First-principles data

formula; space group; case; functional; density of electronic states g(E) within roughly 0.4 eV on either side of the Fermi level [states/eV per atom]
NbSi2; P3112; neutral Nb-on-Si antisite, 27-atom cell; WC; 0.359